[harmonic transition-state theory on rev-vdW-DF2] BH2OC(CH3)(CHC(CH3)(O))(ads) → BHOC(CH3)(CHC(CH3)(O))(ads) + H(ads) on Mo(110) (remark: this method missed its lab check on barriers): log10(k1/s⁻¹), forward step, T = 200 °C = 11.0, log10(k1/s⁻¹), forward step, T = 300 °C = 11.6, log10(k1/s⁻¹), forward step, T = 400 °C = 12.0, log₁₀(k_−1/s⁻¹), reverse step, per site with θ = 1 for each reacting adsorbate, T = 300 °C = 9.1, log10 of the reactive uptake coefficient per gas-surface collision at T = 300 °C = 0.0
[harmonic transition-state theory on r2SCAN+rVV10//rev-vdW-DF2] the reaction Ru(tmm)(CO)2* → Ru(tmm)(CO)* + CO* on Ru(0001), tmm: trimethylenemethane (remark: the same calculation in rev-vdW-DF2 missed its lab check on barriers; the barrier may be too low, as DFT didn't follow the whole path): log10(k1/s⁻¹), forward step, T = 200 °C = 8.8, log10(k1/s⁻¹), forward step, T = 300 °C = 9.6, log10(k1/s⁻¹), forward step, T = 400 °C = 10.2, log₁₀(k_−1/s⁻¹), reverse step, per site with θ = 1 for each reacting adsorbate, T = 300 °C = 4.4